Task: estimate the SevenNet-0 (machine-learned potential) result for a substitutional Se impurity at the O site in alpha-cristobalite germanium dioxide (P4_12_12, No. 92) (1 out of 16).
Answer: ΔE_sub 2.97 eV

Q: What does HSE06 give for a substitutional Ni impurity at the Pt site in L12-ordered CoPt3 (1 out of 24)?
A: The ΔE_sub is -0.21 eV.

Task: estimate the MS-PBEl result for a substitutional Cl impurity at the O site (site 2 of 4) in ordered Sr0.5Ca0.5RuO3 (Amm2, No. 38) (1 out of 18) (remark: doubtful: it includes the strain energy of another functional's geometry).
Answer: ΔE_sub 2.68 eV

Q: What does MACE-MPA-0 (machine-learned potential) give for a substitutional Cu impurity at the Fe site (14-fold site) in TiTa2Fe3 (P4/mmm, No. 123) (1 out of 12)?
A: The ΔE_sub is 0.86 eV.

Task: estimate the HSE06 result for a substitutional Mo impurity at the Ti site (14-fold site) in Ti10Sn7 (P-31m, No. 162) (1 out of 20).
Answer: ΔE_sub 0.62 eV

Q: What does AM05 give for a substitutional Sb impurity at the Pb site in Cs2PbCrCl6 (I4/m, No. 87) (1 out of 4) (remark: doubtful: it includes the strain energy of another functional's geometry)?
A: The ΔE_sub is 1.64 eV.

Q: What does r2SCAN+D3(BJ)-ATM give for a substitutional Te impurity at the Br site (next to 2 Ca) in Rb2CaBr4 (C2/m, No. 12) (1 out of 20) (remark: doubtful: it includes the strain energy of another functional's geometry)?
A: The ΔE_sub is 3.20 eV.

Q: What does r2SCAN-L give for Sb substituting for As (next to 6 Ti) in TiNbCAs (P-6m2) (1 in 8) (remark: doubtful: it includes the strain energy of another functional's geometry)?
A: The ΔE_sub is 1.36 eV.